First-principles data

According to DD-RSH-CAM, ilmenite-type ZnGeO3 (space group #148) has a calculated fundamental gap at the DD-RSH-CAM level of 5.83 eV.